Calculated properties

diffusion Monte Carlo on cohesion (with LDA's fixed nodes) predicts that trigonal MgBeSiC₂ in P3m1, No. 156 has a DMC atomization energy per atom of 5.10 eV per atom.